{"compound": "reaction [Fe(C10H13N2O8)(H2O)](aq) ⇌ [Fe(C10H12N2O8)(H2O)]⁻(aq) + H⁺(aq)", "system": "ligand, in any protonation state: ethylenediaminetetraacetate", "method": "LC-ωPBE-D3(BJ)/SMD//B3LYP-D4 with no outer waters and a literature proton hydration energy", "remark": "the same calculation in ωB97M-V/SMD missed its lab check; the method's mean absolute error on like measurements is 4.1 log units", "pK_a at 25 °C": -0.6}
{"compound": "the aqueous equilibrium [Mg(C2O4)(H2O)4] ⇌ [Mg(C2O4)(OH)(H2O)3]⁻ + H⁺", "system": "ligand, in any protonation state: oxalate", "method": "PBE0-D3(BJ)/SMD//B3LYP-D4 with 12 explicit outer waters", "remark": "the same calculation in ωB97M-V/SMD missed its lab check; the method's mean absolute error on like measurements is 2.2 log units", "pK_a at 25 °C": 10.0}
{"compound": "deprotonation of [Cd(SO4)(H2O)5] in water to give [Cd(SO4)(OH)(H2O)3]⁻, H2O and H⁺", "system": "ligand, in any protonation state: sulfate", "method": "ωB97M-V/SMD//B3LYP-D4 with 12 explicit outer waters plus a DLPNO-CCSD(T) correction found without them", "remark": "the same calculation in ωB97M-V/SMD missed its lab check; the method's mean absolute error on like measurements is 1.9 log units", "pK_a at 25 °C": 11.7}
{"compound": "the aqueous equilibrium [Pb(C3H2O4)(H2O)3] ⇌ [Pb(C3H2O4)(OH)(H2O)2]⁻ + H⁺", "system": "ligand, in any protonation state: malonate", "method": "DLPNO-CCSD(T)/CBS//B3LYP-D4 plus ωB97M-V/SMD solvation with no outer waters and a literature proton hydration energy", "remark": "the same calculation in ωB97M-V/SMD missed its lab check; the method's mean absolute error on like measurements is 4.4 log units", "pK_a at 25 °C": 11.4}
{"compound": "[TiO(C4H6O6)(H2O)4]²⁺ = [Ti(C4H5O6)(OH)2(H2O)2]⁺ + H2O + H⁺ (aqueous)", "system": "ligand, in any protonation state: L-tartrate", "method": "ωB97M-V/C-PCM//B3LYP-D4 with no outer waters and a literature proton hydration energy", "remark": "the same calculation in ωB97M-V/SMD missed its lab check", "pK_a at 25 °C": -13.4}
{"compound": "the aqueous equilibrium [Pd(C3H2O4)(H2O)2] ⇌ [Pd(C3H2O4)(OH)(H2O)]⁻ + H⁺", "system": "ligand, in any protonation state: malonate", "method": "r2SCAN-D4/SMD//B3LYP-D4 with 12 explicit outer waters", "remark": "the same calculation in ωB97M-V/SMD missed its lab check; the method's mean absolute error on like measurements is 2.6 log units", "pK_a at 25 °C": 3.7}
{"compound": "[Ce(C3H3O4)(OH)(H2O)6]²⁺ = [Ce(C3H2O4)(OH)(H2O)4]⁺ + 2 H2O + H⁺ (aqueous)", "system": "ligand, in any protonation state: malonate", "method": "r2SCAN-D4/SMD//B3LYP-D4 with no outer waters and a literature proton hydration energy", "remark": "the same calculation in ωB97M-V/SMD missed its lab check; the method's mean absolute error on like measurements is 4.0 log units", "pK_a at 25 °C": -1.9}
{"compound": "the aqueous equilibrium [GeF(H2O)2]⁺ ⇌ [GeF(OH)(H2O)] + H⁺", "method": "PBE0-D3(BJ)/SMD//B3LYP-D4 with 12 explicit outer waters", "remark": "the same calculation in ωB97M-V/SMD missed its lab check; the method's mean absolute error on like measurements is 2.2 log units", "pK_a at 25 °C": 0.0}
{"compound": "[Bi(CH3N5)(OH)(H2O)5]²⁺ = [Bi(CH3N5)(OH)2(H2O)3]⁺ + H2O + H⁺ (aqueous)", "system": "ligand, in any protonation state: 5-aminotetrazolate", "method": "LC-ωPBE-D3(BJ)/SMD//B3LYP-D4 with no outer waters and a literature proton hydration energy", "remark": "the same calculation in ωB97M-V/SMD missed its lab check; the method's mean absolute error on like measurements is 4.1 log units", "pK_a at 25 °C": 1.3}
{"compound": "reaction [Pt(SO4)(H2O)3](aq) ⇌ [Pt(SO4)(OH)(H2O)2]⁻(aq) + H⁺(aq)", "system": "ligand, in any protonation state: sulfate", "method": "PBE0-D3(BJ)/SMD//B3LYP-D4 with 12 explicit outer waters", "remark": "the same calculation in ωB97M-V/SMD missed its lab check; the method's mean absolute error on like measurements is 2.2 log units", "pK_a at 25 °C": 4.4}
{"compound": "loss of H⁺ and H2O from [Cd(C2HO4)(H2O)5]⁺ to give [Cd(C2O4)(H2O)4] in water", "system": "ligand, in any protonation state: oxalate", "method": "LC-ωPBE-D3(BJ)/SMD//B3LYP-D4 with no outer waters and a literature proton hydration energy", "remark": "the same calculation in ωB97M-V/SMD missed its lab check; the method's mean absolute error on like measurements is 4.1 log units", "pK_a at 25 °C": 0.9}
{"compound": "the aqueous equilibrium [Ru(C2H4NO2)2(H2O)2]⁺ ⇌ [Ru(C2H4NO2)2(OH)(H2O)] + H⁺", "system": "ligand, in any protonation state: glycinate", "method": "PBE0-D3(BJ)/SMD//B3LYP-D4 with 12 explicit outer waters", "remark": "the same calculation in ωB97M-V/SMD missed its lab check; the method's mean absolute error on like measurements is 2.2 log units", "pK_a at 25 °C": 4.5}
{"compound": "aqueous equilibrium [Cu(C10H13N2O8)(H2O)]²⁻ ⇌ [Cu(C10H12N2O8)(H2O)]³⁻ + H⁺", "system": "ligand, in any protonation state: ethylenediaminetetraacetate", "method": "ωB97M-V/SMD//B3LYP-D4 with 12 explicit outer waters", "remark": "this method missed its lab check; the method's mean absolute error on like measurements is 1.6 log units", "pK_a at 25 °C": 8.4, "ΔG° of reaction at 25 °C [kJ mol⁻¹]": 47.7}
{"compound": "formation of [MoOF(OH)4]²⁻(aq) and H⁺(aq) from [MoOF(OH)3(H2O)]⁻(aq)", "method": "PBE0-D3(BJ)/SMD//B3LYP-D4 with no outer waters and a literature proton hydration energy", "remark": "the same calculation in ωB97M-V/SMD missed its lab check; the method's mean absolute error on like measurements is 4.1 log units", "pK_a at 25 °C": 17.7}
{"compound": "reaction [Pt(C6H5N3)(H2O)3]²⁺ ⇌ [Pt(C6H5N3)(OH)(H2O)2]⁺ + H⁺ in aqueous solution", "system": "ligand, in any protonation state: benzotriazole", "method": "PBE0-D3(BJ)/SMD//B3LYP-D4 with no outer waters and a literature proton hydration energy", "remark": "the same calculation in ωB97M-V/SMD missed its lab check; the method's mean absolute error on like measurements is 4.1 log units", "pK_a at 25 °C": -0.8}
{"compound": "acid dissociation [Pd(C2H3O2)(H2O)3]⁺ ⇌ [Pd(C2H3O2)(OH)(H2O)2] + H⁺ in water", "system": "ligand, in any protonation state: acetate", "method": "ωB97M-V/SMD//B3LYP-D4 with no outer waters and a literature proton hydration energy", "remark": "this method missed its lab check; the method's mean absolute error on like measurements is 4.1 log units", "pK_a at 25 °C": 1.6, "ΔG° of reaction at 25 °C [kJ mol⁻¹]": 9.4}
{"compound": "reaction [Hf(C6H6O7)(H2O)5]²⁺ ⇌ [Hf(C6H5O7)(H2O)5]⁺ + H⁺ in aqueous solution", "system": "ligand, in any protonation state: citrate", "method": "PBE0-D3(BJ)/SMD//B3LYP-D4 with 12 explicit outer waters", "remark": "the same calculation in ωB97M-V/SMD missed its lab check; the method's mean absolute error on like measurements is 2.2 log units", "pK_a at 25 °C": 0.0}
{"compound": "the aqueous equilibrium [Ru(C2H8N2)(H2O)4]²⁺ ⇌ [Ru(C2H8N2)(OH)(H2O)3]⁺ + H⁺", "system": "ligand, in any protonation state: ethylenediamine", "method": "r2SCAN-D4/SMD//B3LYP-D4 with 12 explicit outer waters", "remark": "the same calculation in ωB97M-V/SMD missed its lab check; the method's mean absolute error on like measurements is 2.6 log units", "pK_a at 25 °C": 5.6}
{"compound": "reaction [ScF3(H2O)3](aq) ⇌ [ScF3(OH)(H2O)2]⁻(aq) + H⁺(aq)", "method": "ωB97M-V/C-PCM//B3LYP-D4 with no outer waters and a literature proton hydration energy", "remark": "the same calculation in ωB97M-V/SMD missed its lab check", "pK_a at 25 °C": 8.3}
{"compound": "deprotonation of [Zr(C6H5O7)(OH)(H2O)4] in water to give [Zr(C6H5O7)(OH)2(H2O)2]⁻, H2O and H⁺", "system": "ligand, in any protonation state: citrate", "method": "ωB97M-V/SMD//B3LYP-D4 with 12 explicit outer waters", "remark": "this method missed its lab check; the method's mean absolute error on like measurements is 1.6 log units", "pK_a at 25 °C": 4.1, "ΔG° of reaction at 25 °C [kJ mol⁻¹]": 23.1}
{"compound": "the aqueous equilibrium [Ce(C6H5O7)(H2O)5]⁺ ⇌ [Ce(C6H5O7)(OH)(H2O)4] + H⁺", "system": "ligand, in any protonation state: citrate", "method": "LC-ωPBE-D3(BJ)/SMD//B3LYP-D4 with no outer waters and a literature proton hydration energy", "remark": "the same calculation in ωB97M-V/SMD missed its lab check; the method's mean absolute error on like measurements is 4.1 log units", "pK_a at 25 °C": 3.9}
{"compound": "reaction [La(HSO4)(H2O)7]²⁺ + H2O = [La(SO4)(H2O)8]⁺ + H⁺ in water", "system": "ligand, in any protonation state: sulfate", "method": "ωB97M-V/C-PCM//B3LYP-D4 with no outer waters and a literature proton hydration energy", "remark": "the same calculation in ωB97M-V/SMD missed its lab check", "pK_a at 25 °C": -7.8}
{"compound": "acid dissociation [Mn(C2HO4)(H2O)4]⁺ ⇌ [Mn(C2O4)(H2O)4] + H⁺ in water", "system": "ligand, in any protonation state: oxalate", "method": "r2SCAN-D4/SMD//B3LYP-D4 with 12 explicit outer waters", "remark": "the same calculation in ωB97M-V/SMD missed its lab check; the method's mean absolute error on like measurements is 2.6 log units", "pK_a at 25 °C": -2.4}
{"compound": "reaction [La(C2HO4)(H2O)7]²⁺ ⇌ [La(C2O4)(H2O)7]⁺ + H⁺ in aqueous solution", "system": "ligand, in any protonation state: oxalate", "method": "PBE0-D3(BJ)/SMD//B3LYP-D4 with no outer waters and a literature proton hydration energy", "remark": "the same calculation in ωB97M-V/SMD missed its lab check; the method's mean absolute error on like measurements is 4.1 log units", "pK_a at 25 °C": 1.2}
{"compound": "reaction [WO2(C3H3O4)2(H2O)](aq) ⇌ [WO2(C3H3O4)2(OH)]⁻(aq) + H⁺(aq)", "system": "ligand, in any protonation state: malonate", "method": "PBE0-D3(BJ)/SMD//B3LYP-D4 with 12 explicit outer waters", "remark": "the same calculation in ωB97M-V/SMD missed its lab check; the method's mean absolute error on like measurements is 2.2 log units; a species often fell apart among outer waters", "pK_a at 25 °C": 1.0}
{"compound": "formation of [TaOF2(OH)3]²⁻(aq) and H⁺(aq) from [TaOF2(OH)2(H2O)]⁻(aq)", "method": "LC-ωPBE-D3(BJ)/SMD//B3LYP-D4 with no outer waters and a literature proton hydration energy", "remark": "the same calculation in ωB97M-V/SMD missed its lab check; the method's mean absolute error on like measurements is 4.1 log units", "pK_a at 25 °C": 12.4}
{"compound": "formation of [Ru(C6H4O2)2(OH)(H2O)]²⁻(aq) and H⁺(aq) from [Ru(C6H4O2)2(H2O)2]⁻(aq)", "system": "ligand, in any protonation state: catecholate", "method": "PBE0-D3(BJ)/SMD//B3LYP-D4 with 12 explicit outer waters", "remark": "the same calculation in ωB97M-V/SMD missed its lab check; the method's mean absolute error on like measurements is 2.2 log units", "pK_a at 25 °C": 7.7}
{"compound": "acid dissociation [Y(SO4)(H2O)7]⁺ ⇌ [Y(SO4)(OH)(H2O)6] + H⁺ in water", "system": "ligand, in any protonation state: sulfate", "method": "DLPNO-CCSD(T)/CBS//B3LYP-D4 plus ωB97M-V/SMD solvation with no outer waters and a literature proton hydration energy", "remark": "the same calculation in ωB97M-V/SMD missed its lab check; the method's mean absolute error on like measurements is 4.4 log units", "pK_a at 25 °C": 10.0}
{"compound": "the aqueous equilibrium [Ga(C3H4N2)2(H2O)4]³⁺ ⇌ [Ga(C3H4N2)2(OH)(H2O)3]²⁺ + H⁺", "system": "ligand, in any protonation state: imidazole", "method": "PBE0-D3(BJ)/SMD//B3LYP-D4 with 12 explicit outer waters", "remark": "the same calculation in ωB97M-V/SMD missed its lab check; the method's mean absolute error on like measurements is 2.2 log units", "pK_a at 25 °C": 2.3}
{"compound": "the aqueous equilibrium [La(C2H4NO2)(H2O)8]²⁺ ⇌ [La(C2H4NO2)(OH)(H2O)7]⁺ + H⁺", "system": "ligand, in any protonation state: glycinate", "method": "LC-ωPBE-D3(BJ)/SMD//B3LYP-D4 with no outer waters and a literature proton hydration energy", "remark": "the same calculation in ωB97M-V/SMD missed its lab check; the method's mean absolute error on like measurements is 4.1 log units", "pK_a at 25 °C": 14.1}
{"compound": "reaction [Ce(C2O4)(H2O)6]²⁺ ⇌ [Ce(C2O4)(OH)(H2O)5]⁺ + H⁺ in aqueous solution", "system": "ligand, in any protonation state: oxalate", "method": "ωB97M-V/C-PCM//B3LYP-D4 with no outer waters and a literature proton hydration energy", "remark": "the same calculation in ωB97M-V/SMD missed its lab check", "pK_a at 25 °C": -10.4}
{"compound": "acid dissociation [Pb(C3H3O4)(H2O)3]⁺ ⇌ [Pb(C3H2O4)(H2O)3] + H⁺ in water", "system": "ligand, in any protonation state: malonate", "method": "ωB97M-V/SMD//B3LYP-D4 with 12 explicit outer waters", "remark": "this method missed its lab check; the method's mean absolute error on like measurements is 1.6 log units", "pK_a at 25 °C": 0.7, "ΔG° of reaction at 25 °C [kJ mol⁻¹]": 3.9}